Computed values

| compound | case | functional | vibrational zero-point correction to ΔE_ads of the unreacted molecule [eV] | ZPE correction to ΔE_rxn (product relative to separated reactants) [eV] |
|---|---|---|---|---|
| silicon (100) surface in the 2×1 reconstruction with one fluorine atom at each end of every dimer | etch step F2(g) → F (on a further Si) + F (on the site's neighbour Si and the site's own Si), with the surface's Si-Si (the named bond) parted (the first reaction of F2 near the Si-Si back bond of (*Ge)(*Si)(*SiF)SiF; Ge in place of one of the site's Si neighbours), 1.18 nm² surface cell | r2SCAN+rVV10 | 0 | 0.05 |